{"formula": "TaMn₄Ga", "sg": "F-43m", "case": "neutral gallium vacancy defect, 24-atom cell, from the pure elements", "xc": "DFT (PBEsol)", "formation energy [eV]": 3.3}
{"formula": "ZrSn₂O₆", "sg": "P-31m", "case": "neutral tin vacancy defect, 27-atom cell, from the pure elements", "xc": "DFT (r2SCAN)", "formation energy [eV]": 11.8}